Calculated properties

compound	symmetry	theory	magnetic moment [Bohr magnetons per atom]
K3BiO	C2/m	r2SCAN+rVV10	0.00